monoclinic CsRbAu₂Te₂Se₄ [C2, #5], uniaxially strained by -0.5% along [100] | HISS | calculated smallest direct gap: 2.320 eV